Computed values

Re₄CoNiSn₆ (Immm, No. 71); SevenNet-0 (machine-learned potential) (remark: doubtful: the cell and its end members may not have kept one structure); energy of mixing ΔE_mix (reference states: Re₂CoSn₃ and Re₂NiSn₃, both in space group Cmmm): 1.120 meV per atom
WAlS₄ (C2/m, No. 12); PET-MAD-S 1.6 (machine-learned potential) (remark: without LO-TO splitting); highest-frequency Γ mode without LO–TO splitting: 447 1/cm
SnTiMoS₅Se (Cm, No. 8); SCAN; density of states within about 0.4 eV of the Fermi energy: 0.434 states/eV per atom
CaAgSeI (R-3m); r2SCAN+D3(BJ); electron band mass: 0.35 m0
β-BaZrP₂O₈; PBEsol0 (remark: without LO-TO splitting); highest-frequency Γ mode without LO–TO splitting: 1241 1/cm
ScAlIr₂ (P4/mmm, No. 123); DFT (LDA); V/N: 14.4 Å^3/atom
Ca₂Pt₂CoNiP₄ (C222, No. 21); DFT (r2SCAN) (remark: without LO-TO splitting); highest-frequency Γ mode without LO–TO splitting: 389 1/cm
Zn₃Ge (Pm3̄m, No. 221); vdW-DF3-opt2; lowest Γ-point phonon frequency excluding acoustic modes (imaginary reported as negative): 71.34 1/cm
Ca₆Te₂S₃Se (C2, No. 5); DFT (PBEsol); theoretical band gap E_g: 1.51 eV
BaSiN2 (I-42d), +0.8% biaxial strain in the (110) plane; G0W0+BSE; n at 589 nm including e–h interaction: 2.532
PdAl2 (P-62m); PET-OMAD-S (machine-learned potential); lowest Γ-point phonon frequency excluding acoustic modes (imaginary reported as negative): 86.99 1/cm
Bi₂TlO₄F (C2/m, No. 12), at the lattice parameters of Bi₂InO₄F; B1WC; theoretical band gap E_g: 2.78 eV
ordered Cd₀.₄Zn₀.₆O (R3̄m, No. 166), at the lattice parameters of Mg₂Zn₃O₅; DFT (PBEsol); theoretical minimum direct band gap: 0.627 eV [experiment: Cd0.4Zn0.6O (alloy, wurtzite, P63mc): optical gap = 2.95 eV (direct, electrodeposited polycrystalline film, optical transmission)]
Sc₂InAlN₄ (Pm, No. 6); PET-OMAD-S (machine-learned potential); V/N: 13.4 Å^3/atom
GaSbO₄ (gallium antimonate) (P2₁/c, No. 14); AM05; theoretical band gap E_g: 1.12 eV
VIrMn (P6₃/mmc, No. 194); DFT (r2SCAN); V/N: 12.5 Å^3/atom
CsCu₃S₂ (P3̄m1, No. 164); hybrid DFT (HSE06); theoretical band gap E_g: 2.71 eV
Cs₂RbWBr₆ (Fm3̄m, No. 225); r2SCAN+D3(BJ); density of states within about 0.2 eV of the Fermi energy: 1.383 states/eV per atom
HgGa2S2Se2 (C2), at 3 GPa; DFT (PBEsol); theoretical minimum direct band gap: 1.222 eV
V₂TaSn (Cmcm, No. 63), at the lattice parameters of Ti₂TaSn; HISS; theoretical band gap E_g: 0.00 eV
Pt₈NiPd (P4/m, No. 83), (001) in-plane biaxial strain of +0.8%; CHGNet 0.3.0 (machine-learned potential); V/N: 15.3 Å^3/atom
ordered Zn₀.₂₅Hg₀.₇₅S (R3m, No. 160); DFT (LDA) (remark: without LO-TO splitting); highest-frequency Γ mode without LO–TO splitting: 330 1/cm
Ag₃PS₄ (silver orthothiophosphate) (I4̄2m, No. 121); DFT (LDA); E_form: -0.24 eV/atom
GaAl₄AsSb₄ (R3m, No. 160), (0001) in-plane biaxial strain of -3%; DFT (PBEsol); lowest Γ-point phonon frequency excluding acoustic modes (imaginary reported as negative): 34.48 1/cm
Mg₂CaI₆ (C2/m, No. 12); rVV10; bulk modulus: 18 GPa
Cu₂O (red copper oxide) (Pn3̄m, No. 224); DFT (PBEsol); E_form: -0.38 eV/atom [experiment: formation enthalpy = -168.6 kJ/mol (cuprite, 298 K)]
LiHgBiF₆ (P3, No. 143), uniaxial strain ε = +0.5% along [0001]; DFT (PBEsol); lowest Γ-point phonon frequency excluding acoustic modes (imaginary reported as negative): 55.67 1/cm; direction-averaged optical dielectric constant: 3.480; directionally averaged long-wavelength refractive index: 1.865; optical birefringence (extraordinary minus ordinary): 0.045
β-Ge3N4 (P63/m), -3% biaxial strain in the (10-10) plane, other dimensions held; DFT (PBEsol); static k value: 10.7 [experiment: Ge3N4 (phase not stated): static permittivity = 6.5 (film)]
Hf₃S₅Se (R3, No. 146); r2SCAN+D3(BJ)-ATM+SOC; hole effective mass m_h* harmonically averaged over directions: 0.459 m0
Ru₆ZnSi (P4/mmm, No. 123); PET-OMat-S (machine-learned potential) (remark: without LO-TO splitting); highest-frequency Γ mode without LO–TO splitting: 262 1/cm
La₂TaNb₃Au₄ (C222, No. 21), at the lattice parameters of La₂TaNb₃Ir₄; PET-OMat-S (machine-learned potential); lowest Γ-point phonon frequency excluding acoustic modes (imaginary reported as negative): -72.90 1/cm
KCu₃Se₂ (P3̄m1, No. 164); GW (G0W0@r2SCAN); theoretical band gap E_g: 1.61 eV